DFT results

At the rev-vdW-DF2 level, the band of the antisymmetric Si-Cl stretch of Cl bonded to Si (one mode per cell) at the reacting site after the step SiH2Cl2(g) → SiHCl2* + H* (at the two atoms of one dimer (bare Si and bare Si)) on bare Si(001) slab with the (2×1) reconstruction (in-plane cell area of 2.4 nm²) (remark: the product may have lower forms) shows a harmonic frequency of 539 cm^-1. According to r²SCAN, interstitial Co (Co_i) diffusion in hexagonal La2O3 (P-3m1) (path: the lowest for long-range travel within one plane, charge 0) (remark: a rival form or path lies close; the supercell may bias an open shell's anisotropy; not checked against measurements) has a diffusion barrier at -1.5% volume change under isotropic (hydrostatic) strain of 0.570 eV, a diffusion barrier at +1.5% volume change under isotropic (hydrostatic) strain of 0.648 eV, a diffusion barrier at -2% equibiaxial strain in the (001) plane of 0.286 eV, a diffusion barrier at +2% equibiaxial strain in the (001) plane of 0.882 eV, a migration energy at -1% strain under uniaxial stress along [100], most favorable orientation of 0.563 eV and a migration energy at +1% strain under uniaxial stress along [100], most favorable orientation of 0.652 eV. According to HSE06-D3(BJ)//r2SCAN+rVV10, the reaction O-H* + SiCl4 → O-SiCl3* + HCl on methyl-terminated amorphous SiO2 with residual OH (2.8 Si-CH3 and 1.4 OH per nm²), a model of SiOCH (A = 1.45 nm² per cell) (remark: r2SCAN+rVV10 missed its lab check on barriers; one patch of a glass that a learned potential made; the slab may have a lower form) has a transition-state energy relative to the adsorbed state of 1.07 eV and a transition-state energy referenced to the reactants at infinite separation of 0.46 eV. According to optB88-vdW//rev-vdW-DF2, PF adsorbed on Ir(111) (remark: the same calculation in rev-vdW-DF2 missed its lab check) has a ΔEf (vs. HF(g), PH3(g), H2(g)) of -2.61 eV. At the rev-vdW-DF2 level, the reaction RuCp2* + O* → Ru(cyclo[CCHCHCHCH])(Cp)* + OH* on Ru(0001) precovered with 5.0 O per nm² (in-plane cell area 1.59 nm²) (remark: this method missed its lab check on clean surfaces' barriers; the clean surface was searched harder than the layer; only an estimate, as no saddle converged; the clean surface's cell may differ in width) shows a coverage-induced shift of the transition-state energy from its clean-surface value, both relative to the gas phase of 0.69 eV. According to LAK on r2SCAN geometries, an O atom (bonded to 1 In and 2 Ga; 3.77 Å from the defect) at an O vacancy (charge +2; the missing O was bonded to 2 Ga and 1 Zn; nearest metals Ga at 2.1 Å, Ga at 2.7 Å, Zn at 2.7 Å, Ga at 3.4 Å and Zn at 3.9 Å) in a-InGaZnO4 obtained at a quenching rate of 270 K ps⁻¹ (remark: such values missed their lab check; a learned potential made the glass) has an oxygen-17 quadrupolar coupling C_Q of 5.14 MHz. At the DD-r2SCAN level, the Si_Hf-C_O complex in ordered Hf0.5Zr0.5O2 (Pc) (ordered phase of the alloy, minimum-energy defect configuration at each q) (remark: the supercell may bias an open shell's anisotropy; not checked against measurements) shows a lowest principal elastic dipole moment at charge +1 and EF = Ev (positive sign: defect expands the lattice) of -0.4 eV, an intermediate principal value of the elastic dipole tensor (positive = expansive) for charge state +1, Fermi level at the VBM of 3.1 eV and a maximum eigenvalue of the elastic dipole tensor Pij for q = +1 and EF = E_VBM (positive = expansive) of 13.2 eV. According to scalar-relativistic r2SCAN, a neutral Al atom interacting with a neutral Ni atom in vacuum (lowest state found, V(r)/(Z_1Z_2e²/4πε_0r)) (remark: not checked against measurements) has a screening function of the repulsive pair potential at 1.1 Å of 0.00647, a screening function of the repulsive pair potential at 1.2 Å of 0.00424, a screening function of the repulsive pair potential at 1.3 Å of 0.00271, a screening function of the repulsive pair potential at 1.4 Å of 0.00162, a screening function of the repulsive pair potential at 1.5 Å of 0.000831 and a screening function of the repulsive pair potential at 1.6 Å of 0.000253.